Computed values

r²SCAN predicts that SnAu₃Ca₄ (space group R3̄m, no. 166) has a permittivity at 633 nm (ε1) of -12 and a permittivity at 633 nm (ε2) of 8.3.
r²SCAN gives Ga₂Ni₅Ti (space group I4/mmm, no. 139) a nearest neighbours (Ni–Ga) of 2.48 Å, a nearest neighbours (Ni–Ni) of 2.53 Å and a nearest neighbours (Ti–Ni) of 2.53 Å.
r2SCAN+rVV10 gives CsUV3O11 (space group P21/c) an electrons per atom (filled shells, Cs 5p) of 5.9, a band centre from the valence band top (filled shells, Cs 5p) of -5.96 eV, an electrons per atom (filled shells, U 6d) of 1.6, a band centre from the valence band top (filled shells, U 6d) of -3.12 eV, an electrons per atom (filled shells, U 5f) of 2.6 and a band centre from the valence band top (filled shells, U 5f) of -1.54 eV.
r²SCAN gives Au₄IrRh₃La₈ (space group R3̄m, no. 166) a volume of 27.8 Å³ per atom.